Calculated properties

We ran r²SCAN+rVV10 on Fm-3m Au(111) on Fd-3m ZnCr2O4(111), fit 3 (remark: this method failed a lab check: work of separation) and found that its interfacial work of separation is 0.842 J/m2.
We ran r²SCAN+rVV10 on MoS2 (0001) [R3m] with a La2SiO5 (010) [P21/c] overlayer and found that its interfacial work of separation is 0.352 J/m2, its shortest interfacial contact distance is 2.60 Å and its interface dipole potential is -0.213 eV.